{"compound": "NiAs-type IrSn", "space_group": "P63/mmc", "method": "DFT (PBEsol)", "elastic Debye temperature θ_D [K]": 263.0}
{"compound": "CsRbLi2SnSe4", "space_group": "No. 3", "method": "optB86b-vdW", "remark": "doubtful: it includes the strain energy of another functional's geometry", "heat of formation [eV atom⁻¹]": -1.1}
{"compound": "ordered MgHf0.5Ti0.5O3", "space_group": "No. 146", "method": "DFT (PBEsol)", "ε_s": 22}
{"compound": "ordered Ta0.75Nb0.25AsP", "space_group": "No. 1", "method": "HSE06 hybrid DFT", "heat of formation [eV atom⁻¹]": -0.7}
{"compound": "CaS2 (calcium disulfide)", "space_group": "No. 140", "method": "DFT (PBEsol)", "B_0 [GPa]": 62}
{"compound": "CaHOF", "space_group": "No. 160", "method": "HSE06 hybrid DFT", "lowest zone-centre optic mode frequency (negative when imaginary) [cm-1]": 235.0}
{"compound": "rock-salt aluminum nitride", "system": "uniaxial strain ε = -0.8% along [111]", "method": "DFT (PBEsol)", "elastic strain energy [meV per atom]": 1.136, "longitudinal stress in uniaxial tension (+) or compression (−) [GPa]": -5.380}
{"compound": "ordered In0.5Al0.5P0.25Sb0.75", "space_group": "No. 156", "method": "r2SCAN meta-GGA", "remark": "without LO-TO splitting", "highest Γ-point phonon frequency [cm-1]": 408}
{"compound": "BeOsSi", "space_group": "I4mm", "method": "N12", "lowest zone-centre optic mode frequency (negative when imaginary) [cm-1]": 278.7, "relative permittivity ε_r (electronic contribution, averaged over directions)": 15.63, "directionally averaged long-wavelength refractive index": 3.953}
{"compound": "LaGa3Al2", "space_group": "P-3m1", "method": "r2SCAN meta-GGA", "remark": "doubtful", "unscreened plasma energy in the basal plane [eV]": 6.047, "mean ρ_0 × λ over crystal directions [10⁻¹⁶ Ω m²]": 17.52}
{"compound": "PbGe2Te3", "space_group": "No. 8", "method": "SevenNet-0 (machine-learned potential)", "V/N [Å^3/atom]": 31}
{"compound": "AuZn2Al6", "space_group": "No. 189", "system": "using the NiZn2Al6 cell parameters", "method": "DFT (PBEsol)", "density of states within about 0.2 eV of the Fermi energy [states/eV per atom]": 0.266}
{"compound": "K3Na6As2P", "space_group": "Immm", "system": "+3% biaxial strain in the (010) plane", "method": "HSE03", "computed E_g [eV]": 0.9}
{"compound": "GdNi2B2C (gadolinium nickel borocarbide)", "space_group": "No. 139", "method": "PET-OMat-S (machine-learned potential)", "lowest zone-centre optic mode frequency (negative when imaginary) [cm-1]": 123.3}
{"compound": "LaRh2Cu4", "space_group": "No. 139", "method": "DFT (PBEsol)", "density of states within about 0.2 eV of the Fermi energy [states/eV per atom]": 0.894, "G_VRH [GPa]": 49.89, "isotropic Young's modulus in the Voigt–Reuss–Hill (VRH) scheme [GPa]": 135.0, "second-order elastic constant C11 [GPa]": 202.2, "second-order elastic constant C12 [GPa]": 139.4, "second-order elastic constant C13 [GPa]": 111.9}
{"compound": "BaAl2O4", "space_group": "P6322", "method": "DFT (PBEsol)", "remark": "without LO-TO splitting", "highest Γ-point phonon frequency [cm-1]": 957}